Calculated properties

optB86b-vdW on r2SCAN geometries gives interstitial Al in NbB2 in P6/mmm (remark: not checked against measurements; it pushes an atom of B off its site) a heat of solution of Al from bulk aluminum of 7.84 eV.
r2SCAN molecular dynamics gives one impact of a neutral 50 eV Ar atom on freestanding graphene (normal incidence, impact line 1.10 Å from one top C atom and 1.11 Å from another top C atom, slab at 0 K) (remark: one trajectory, not a mean) a maximum depth d_max of Ar below the topmost host atom (negative above it) of 0.77 Å, a smallest projectile–C internuclear distance during the collision of 1.59 Å and a largest recoil energy imparted to any one carbon atom of the target of 4.73 eV.
PBEsol on HSE06 geometries gives a hafnium-on-lanthanum substitution complexed with a hafnium-on-lanthanum substitution in hexagonal lanthanum oxide in P3̄m1, #164 (charge +1, spin 1/2, about C1 symmetry, nucleus: La with 7 O at 2.38 to 2.73 Å, 3.99 Å from the atom with the most spin) (remark: this charge is never the stable one) a Voronoi atomic spin population ρ of 0.009 electrons.
r2SCAN+rVV10 predicts that HfS2 in P-3m1 (1T polytype, in shear on (0001) along [2-1-10], other stresses relaxed) (remark: the indices depend on the axes' setting, which may be turned 180° about c from the usual one) has a small-strain shear modulus of 10.3 GPa.
r2SCAN+rVV10 gives a 3-atom Fe cluster on monolayer WS2 (remark: this method missed its lab check; reactions weren't searched for, so a lower one may exist) a ΔE (surface-bond-breaking vs lowest-energy intact configuration) of -2.90 eV.
r2SCAN+rVV10 predicts that a single Br atom on a freestanding 1H-MoS₂ monolayer with one S vacancy in the top surface (remark: r2SCAN+rVV10 missed the one such barrier measured; bonds of the sheet break open) has an ETS for permeation (relative to the free atom) of 5.49 eV, an energy relative to ½ Br₂ at the transition state for passing through of 6.64 eV and a TS energy for passing through the layer relative to the pristine-layer adatom of 6.20 eV.
r2SCAN+rVV10 predicts that (Si, Ce)-codoped t-Hf₀.₅Zr₀.₅O₂ (P42/nmc) with dopants on 3.12% and 3.12% of cation sites, respectively (unstressed, disorder represented by a single Hf₁₅Zr₁₅SiCeO₆₄ quasirandom cell) (remark: the tetragonal cell is distorted, and is tetragonal only on average) has a mean net Bader charge of Si of 3.31 e, a mean net Bader charge of Hf of 2.74 e, a mean net Bader charge of Zr of 2.70 e, a mean net Bader charge of Ce of 2.42 e and a mean net Bader charge of O of -1.36 e.
LAK + Landauer transport predicts that Ta at the Σ5 (210)[001] symmetric tilt grain boundary in bcc W (W-site substitution, solute areal density 1.11 nm⁻²) (remark: the same calculation in r2SCAN missed its lab check on pure metals' clean boundaries; may not be converged) has a segregation-induced change in GB specific resistance of 0 fΩ m², an AR of 1.59 fΩ m², a mean probability of electron backscattering at the interface of 54.4 % and a G/A (Landauer) of 0.3408 ×10¹⁵ S/m².
DFT-r2SCAN predicts that diffusion of the pair of substitutional C and a vacancy on Si sites along the (103)[010] symmetric tilt grain boundary in C11b WSi2 (remark: not checked against measurements) has a migration activation energy Ea,m parallel to [010] of 2.23 eV, a migration activation energy Ea,m parallel to [3̄01] of 3.41 eV, a lowest-direction migration energy relative to bulk of 0.50 eV and a migration barrier in the easiest direction minus the bulk's, plus the segregation energy of -2.12 eV.
DFT-r2SCAN gives a fluorine-on-oxygen substitution complexed with antisite silicon on the hafnium sublattice in hafnon (hafnium silicate) (energetically preferred configuration in each charge state) (remark: not checked against measurements) an E(+/0) - E_VBM of 3.72 eV, a pressure coefficient of the energy separation from the VBM up to the (+1/0) level of 53 meV/GPa and a ∂(E_CBM − ε(+1/0))/∂P of -28 meV/GPa.
RPBE gives zinc replacing nickel at a Σ9 (221)/[11̄0] symmetrical tilt grain boundary in NiAl with the CsCl structure (with 1.35 solute atoms per square nanometre) (remark: not checked against measurements; a lower structure may exist) a ΔE_seg, most stable site, referenced to the like site in bulk NiAl (negative for binding) of -0.72 eV.
r2SCAN+rVV10 gives Sr-doped t-HfO₂ (P42/nmc) with 3.12% cation substitution, 1.56% charge-compensating and 3.12% uncompensated O vacancies per O site (unstressed, disorder represented by a single Hf₃₁SrO₆₁ quasirandom cell) (remark: the tetragonal cell is distorted, and is tetragonal only on average) a Born effective charge Z* of Sr (average) of 2.69 e, a Born effective charge Z* of Hf (average) of 5.09 e and a Born effective charge Z* of O (average) of -2.63 e.
DFT-r2SCAN predicts that a sulfur-on-carbon substitution complexed with a titanium-on-silicon substitution in 4H-silicon carbide (4H polytype, +2 charge state, at the C site with 4 Si neighbors at 1.89 Å and the Si site with 4 C neighbors at 1.88–1.89 Å) has a net atomic charge from Bader analysis for one Si atom 5.5 Å from the center of the defect of 2.70 e.
DFT-r2SCAN predicts that N on Si's site near the interface of SiO2 on Si0.75Ge0.25(001) strained to Si (3.8 Å into the Si0.75Ge0.25 from interface 1) (remark: one site in one model; one charge is only metastable; the same calculation in HSE06 missed its lab check) has a Fermi level position above the Si₀.₇₅Ge₀.₂₅ VBM where the stable charge state changes between +1 and 0 of -0.48 eV.
optB88-vdW//rev-vdW-DF2 gives SiHCl₃* on Si-terminated tetragonal MoSi₂(112) with I* preadsorbed at 5.6 nm⁻² (slab cell with a surface area of 1.24 nm²) (remark: the same calculation in rev-vdW-DF2 missed its lab check on clean surfaces; the surface itself rearranges; the search may have missed a lower arrangement of the layer) an adsorption energy ΔE_ads (exothermic negative) of -0.45 eV and a ΔE_ads relative to the clean surface (positive = weaker adsorption) of 0.05 eV.
ωB97M-V//ωB97X-D3(BJ) gives the gas-phase dissociative ionization e⁻ + VCl3(NEt2) → VCl2(NEt2)⁺ + Cl + 2 e⁻ (remark: not checked against measurements) an Eth (thermochemical, 0 K) of 11.15 eV.
DFT-r2SCAN gives an O atom (bonded to 2 In and 2 Zn; to 2 In and 1 Zn without the defect; 3.80 Å from the defect) at an O vacancy (charge 0; the missing O was bonded to 2 In, 1 Ga and 1 Zn; nearest metals In at 1.7 Å, Ga at 1.8 Å, In at 2.7 Å, Zn at 2.7 Å and Ga at 3.6 Å) in amorphous In-Ga-Zn oxide (In:Ga:Zn = 3:1:2) (remark: not checked against measurements; a learned potential made the glass; with the core hole its sign may differ) an O 1s XPS binding energy shift (initial-state approximation) referenced to the mean of all O sites in the defect-free film of -0.15 eV and an initial-state O 1s core-level shift (CLS) from the same atom's binding energy in the pristine structure of 0.28 eV.
rev-vdW-DF2 predicts that CH₂CCH₂ adsorbate on the Si-terminated (011) surface of IrSi (axis setting b < a < c) precovered with 16.5 Si atoms per nm² (slab cell with a surface area of 1.57 nm²) (remark: the surface itself rearranges) has a closest C(ads)–Si(surf) contact of 1.90 Å, a largest C-H bond length inside the adsorbate of 1.11 Å and a r_max(C–C), adsorbate-internal bonds of 1.51 Å.
r2SCAN + one-dimensional multiphonon theory with HSE06 coupling gives F on O's site next to a vacancy of In in bixbyite In2O3 in Ia-3 (on the In site with 6 O neighbours at a mean 2.19 Å, net spin 2 μB at charge +2 and 1 μB at charge +1) (remark: the same atoms are lower as another defect; one charge would lose its carrier to a band; from an extrapolated curve; other routes probably dominate; such values missed their lab check badly, and real capture can be far faster) a direct nonradiative multiphonon electron capture cross section at T = 300 K, initial charge state +2 of 4.3e-17 cm².
HSE06 on r2SCAN geometries gives an O atom (bonded to 2 In and 2 Zn at 2.00 to 2.16 Å) in a-In–Ga–Zn–O with cation ratio In:Ga:Zn = 2:1:3 (non-defective cell, melt-quench realization 7) (remark: such values missed their lab check; a learned potential made the glass) a ¹⁷O C_Q of 3.09 MHz.
harmonic transition-state theory on optB88-vdW//rev-vdW-DF2 predicts that the reaction cyclo[CH2CH2CH2CHCH]* → cyclo[CH2CH2CHCHCH]* + H* on Ni/Si-terminated NiSi(010) (axes b < a < c) (remark: the same calculation in rev-vdW-DF2 missed its lab check on barriers; the saddle has no imaginary mode on a rigid slab; the barrier may be too low, as DFT didn't follow the whole path) has a log10 of the rate constant of the forward reaction in s⁻¹ at 200 °C of 0.3, a log10 of the rate constant of the forward reaction in s⁻¹ at 300 °C of 2.3, a log10 of the rate constant of the forward reaction in s⁻¹ at 400 °C of 3.8, a log10 kb (s⁻¹ per site, unit coverages) at 300 °C of 4.8 and a common logarithm of the reaction probability per molecule striking the surface from the gas at 300 °C of -0.1.
HISS gives Cr on Hf's site in HfZrO4 in Pc (net spin 2 μB at charge 0 and 3 μB at charge -1) (remark: this method missed its lab check) an E(0/-) - E_VBM of 1.80 eV and an E_CBM - E(0/-) of 4.69 eV.
optB86b-vdW predicts that a parallel bilayer of CdI2-type CaBr2 in AbC BcA stacking (sites lettered from the bottom, anions in capitals) (remark: not checked against measurements) has an interlayer shear mode frequency in the rigid-layer approximation of 15.3 1/cm and a LB mode frequency (rigid-layer approximation) of 29.5 1/cm.
HISS gives Sn substituting for Zn near the a-Al₂O₃/a-InGaZn₄O₇ interface (0.3 Å into the amorphous Al2O3 from interface 2, at a site bonded to 3 O, Fermi level at the VBM of amorphous InGaZn4O7, against grey Sn and hcp Zn) (remark: one site in one model; a hybrid's energy for a metal is a doubtful reference; not checked against measurements) a defect formation energy E_f for q = +2 of -4.12 eV, a defect formation energy E_f for q = +1 of -1.44 eV and a defect formation energy E_f for q = 0 of 0.74 eV.
rev-vdW-DF2 predicts that the reaction SiH2I2* → SiH2I* + I* on Si-terminated Mo3Si(110) precovered with 8.9 Si per nm² (1.35 nm² cell) (remark: this method missed its lab check on clean surfaces' barriers; DFT didn't follow the whole path) has a forward activation barrier from the adsorbed reactant of 0.25 eV, an activation barrier for the back reaction starting from separately adsorbed products of 1.37 eV and an energy of the activated complex relative to the reactant in the gas phase of -0.40 eV.
r2SCAN+rVV10 gives the band of the O-C stretch of CH2 bonded to C and O (mixed with the rock of CH3 bonded to C; the 2nd highest in wavenumber of 3 such; one mode per cell) at the reacting site after the step O-H* + Hf(OEt)4 → O-Hf(OEt)3* + EtOH on α-cristobalite SiO2(101) with 4.9 single silanols per nm² (1.6 nm² cell) (remark: such values missed their lab check in r2SCAN+rVV10; the product may have lower forms) a harmonic vibrational wavenumber ν̃ of 1128 1/cm.
RPBE gives germanium telluride (GeTe) in R3m, #160 (polar rhombohedral structure, in compression along [10-10], other stresses relaxed) a compressive true stress σ_true at 0.8% compressive strain of 0.47 GPa, a compressive true stress σ_true at 2% compressive strain of 1.14 GPa, a compressive true stress σ_true at 4% compressive strain of 2.24 GPa, a compressive true stress σ_true at 6% compressive strain of 3.15 GPa, a compressive true stress σ_true at 8% compressive strain of 3.69 GPa and a compressive true stress σ_true at 8.5% compressive strain of 3.60 GPa.
ωB97M-V/SMD//B3LYP-D4 gives the third transition state in the aqueous cleavage of the Hf-O bond of Hf(OSiH3)2(OH)-OSiH3 (a cluster model of a silicate of Hf) by HCl (3 further explicit waters, etchant at 1 mol/L, its parts already together, a path on which the metal first binds the new group; at this point: Hf-O breaks) a Wiberg bond order between the central Hf and the leaving O of 0.12, an IAO charge on the central Hf atom of 1.62 e and an intrinsic atomic orbital (IAO) charge of the departing oxygen of -0.87 e.
rev-vdW-DF2//r2SCAN+rVV10 predicts that the reaction Zr* + 4 F* + NH3(g) → ZrF3(NH2)(g) + HF(g) at the added Zr atom (originally bonded to 6 F) on β-ZrF₄(100) with one extra ZrF₄ unit (1.54 nm² slab cell) (remark: r2SCAN+rVV10 missed its lab check on which materials etch) has an overall reaction energy per atom removed of 2.56 eV.
DFT-r2SCAN predicts that an extra Zn atom in amorphous Ru46W28N26 (relaxed from the largest voids, mean over sites) (remark: not checked against measurements; a learned potential made the glass; the glass settled further at some sites; an estimate, as the glass settled further at some sites) has an insertion energy relative to bulk Zn of 0.09 eV.
LC-ωPBE-D3(BJ)/SMD//B3LYP-D4 gives H₃O⁺-mediated Si–O bond hydrolysis in SiH₂(GeH₃)–OH (SiGe cluster model) in aqueous solution (3 additional explicit water molecules, 1 M etchant, associative mechanism) (remark: this method missed its lab check; probably too high, as the hydronium must stay beside the bond) a Gibbs free energy of the reactant complex relative to the separated reactants at 25 °C of 31.9 kJ/mol, a relative Gibbs energy of the intermediate adduct (25 °C, separated reactants taken as zero) of 50.1 kJ/mol and a product-complex free energy at 25 °C, referenced to the free reactants of 30.1 kJ/mol.
RPBE on r2SCAN geometries predicts that an additional ruthenium atom in the amorphous Ru₅₀Ti₅₀ matrix (starting positions at the largest voids, after relaxation, mean over sites) (remark: the same calculation in r2SCAN missed its lab check; a learned potential made the glass; the glass settled further at some sites; some hops end in hardly any well; single hops understate the barrier to diffusion) has a lowest single-hop migration barrier of 1.05 eV.